- CH adsorbate on the CoAl(110) slab with mixed Al–Co termination and a pre-existing Al adlayer of 14.3 atoms/nm², surface cell area 0.91 nm²: RPBE//rev-vdW-DF2 (remark: the same calculation in rev-vdW-DF2 missed its lab check on clean surfaces; the surface itself rearranges) formation energy w.r.t. CH4(g) + H2(g) 1.24 eV, adsorption energy relative to that on the clean surface (positive = destabilized) 0.00 eV
- SiH3SiHSiH3 adsorbed on Si-terminated TaSi2(10-12) precovered with 7.9 Br per nm², 1.53 nm² cell: optB88-vdW//rev-vdW-DF2 (remark: the same calculation in rev-vdW-DF2 missed its lab check on clean surfaces; the surface itself rearranges; an adsorbed state may be short-lived; the layer has a lower arrangement that the search missed; may include a further rebuilding of the surface) formation energy w.r.t. SiH4(g) + H2(g) 0.51 eV
- oxygen interstitial defect in amorphous In-Ga-Zn oxide of metal composition In:Ga:Zn = 1:1:2, relative to (1/2)O2 with EF at the CB minimum, site whose relaxed q = 0 state is a peroxy group, bonds in Å: first O to Ga 1.93 and Zn 2.04, second O to Ga 1.89 and Zn 1.97: r²SCAN (remark: a learned potential made the glass; not checked against measurements, and a related check on crystals missed; a single hole may be bound too weakly; one site in one model) E^f (q = -1) -0.66 eV
- H_i in the interfacial region of HfO2 on Ge(001), 0.1 Å into the Ge from interface 2, the lower (001) face of Ge against HfO2, bonded to 1 O at charge +1, bonded to 1 O at charge -1, Fermi level at the VBM of Ge, against H2 molecules: HSE (remark: one site in one model; includes a wider rearrangement of the stack; its depth differs with its charge; not checked against measurements) defect formation energy E_f for q = +1 -2.17 eV
- SiH3SiH2(ads) on Si-terminated t-MoSi2(112) (Cl precoverage = 8.1 nm⁻²), surface cell area 1.24 nm²: RPBE//rev-vdW-DF2 (remark: the same calculation in rev-vdW-DF2 missed its lab check on clean surfaces; the surface itself rearranges; the layer rearranges into a higher form than its reference, and a lower one may exist; the layer has a lower arrangement that the search missed; may include a further rebuilding of the surface) formation energy w.r.t. SiH4(g) + H2(g) 1.29 eV, adsorption energy relative to that on the clean surface (positive = destabilized) 1.66 eV
- AlH(CH3) adsorbed on Al/Ni-terminated NiAl(110) precovered with 22.4 Ni per nm², 0.94 nm² cell: RPBE//rev-vdW-DF2 (remark: the same calculation in rev-vdW-DF2 missed its lab check on clean surfaces; an adsorbed state may be short-lived) formation energy relative to Al(s) and CH4(g) -0.82 eV, adsorption energy relative to that on the clean surface (positive = destabilized) -0.71 eV
- an Al vacancy near the interface of pseudomorphic Al0.5Ga0.5N on GaN(0001), 1.0 Å into the Al0.5Ga0.5N from interface 2, the N face, (000-1), of GaN against Al0.5Ga0.5N, at a site bonded to 4 N, Fermi level at the VBM of GaN, against fcc Al: HSE (remark: one site in one model; the defect moves or rebonds away from this site; a hybrid's energy for a metal is a doubtful reference; not checked against measurements) defect formation energy E_f for q = +2 8.41 eV
- AlHCp adsorbed on Al/Cu-terminated θ-CuAl2(101): r2SCAN+rVV10//rev-vdW-DF2 (remark: the same calculation in rev-vdW-DF2 missed its lab check; some starts fell apart, so it may be short-lived) E_form (ref. Al(s), CH4(g), H2(g)) 5.62 eV
- BHF adsorbed on Ir(100): r2SCAN+rVV10//rev-vdW-DF2 (remark: the same calculation in rev-vdW-DF2 missed its lab check; some starts fell apart, so it may be short-lived) formation energy w.r.t. BH3(g) + HF(g) + H2(g) -2.79 eV
- interstitial O near the interface of amorphous ZrO2 on amorphous Al2O3, 4.9 Å into the amorphous Al2O3 from interface 1, bonded to 2 Al + 1 O at charge +2, bonded to 4 Al at charge -2, Fermi level at the VBM of amorphous ZrO2, against O2 molecules: HISS (remark: one site in one model; includes a wider rearrangement of the stack; not converged with the cell's size; not checked against measurements) defect formation energy E_f for q = -1 3.89 eV
- self-trapped holes (a peroxide at charge +2) in amorphous Ga-Zn oxide (Ga:Zn = 2:1), mean over sites at the top of the valence band, Fermi level at the conduction band minimum, against the perfect film: HISS (remark: a learned potential made the glass; not checked against measurements, and a related check on crystals missed) E^f (q = +2) 5.79 eV
- O_i in amorphous InGaZnO4 with a low mass density of 5.53 g/cm³, at a site where it rests at charge 0 as a peroxide ion, with O bonded to Zn at 2.00 Å, In at 2.16 Å, and O bonded to Zn at 2.06 Å, Zn at 2.11 Å, In at 2.28 Å, Fermi level at the conduction band minimum, against ½O2: HSE06 (relaxed in HSE06) (remark: a learned potential made the glass; not checked against measurements, and a related check on crystals missed; one site in one model; includes a lasting rearrangement of the glass) E^f (q = -2) -1.11 eV